DFT results

crystal, symmetry, system, theory, remark, result
normal Si-Si bond with an extra F atom near the interface of SiO2 on the (001) face of Si0.75Ge0.25 strained to Si, -, 1.5 Å into the Si0.75Ge0.25 from interface 1, r2SCAN meta-GGA, one site in one model; the passivant doesn't stay bonded at the defect; the defect moves or rebonds away from this site; its depth differs with its charge; not checked against measurements, "F passivation (binding) energy vs. interstitial F at 8.4 Å depth in Si0.75Ge0.25, EF − E_VBM = 0 in Si0.75Ge0.25, positive if bound 1.59 eV; Eb (positive = bound) vs. F_i at 8.4 Å depth in Si0.75Ge0.25, EF = (EV + EC)/2 of Si0.75Ge0.25 1.87 eV; binding energy (positive if bound) relative to interstitial F 8.4 Å into the Si0.75Ge0.25, Fermi level at the CBM of Si0.75Ge0.25 1.82 eV"
a-InGaZnO (In:Ga:Zn = 2:1:1), -, "O atom (neighbours Zn at 1.98 Å (which has 4 O), In at 2.11 Å (6 O), In at 2.18 Å (6 O), In at 2.19 Å (5 O); 2.28 Å from the defect) at an O vacancy (charge +2; the missing O was bonded to 3 In and 1 Zn; nearest metals In at 2.2 Å, In at 2.4 Å, In at 2.4 Å, Zn at 2.9 Å and Ga at 3.5 Å)", LAK ΔSCF on r2SCAN geometries, "not checked against measurements; a learned potential made the glass; includes a lasting rearrangement of the glass; without the cell's charged background, about 0.2 eV higher per unit of positive charge", O 1s binding energy relative to the average for oxygen in the defect-free film 0.15 eV
Al(CH3CH(CH2)CH3)3 adsorbed on Al-terminated RuAl(100) precovered with 22.3 Ru per nm², -, 1.61 nm² cell, rev-vdW-DF2, this method missed its lab check on clean surfaces; a bond is so stretched that an adsorbate may be little more than its pieces; an adsorbed state may be short-lived; it may split as it lands; the search may have missed a lower arrangement of the layer, "ΔE_ads (negative for stable adsorption) -4.16 eV; E_ads − E_ads(clean surface), positive if weaker -2.47 eV"
RhSi (rhodium monosilicide), "Pnma, no. 62", iridium incorporated on the silicon sublattice (Ir_Si), r2SCAN meta-GGA, -, net Bader charge of iridium -0.82 e; local magnetic moment on Ir 0 Bohr magnetons; relaxation volume 5.2 Å3; shortest iridium-silicon distance 2.40 Å; shortest iridium-rhodium distance 2.58 Å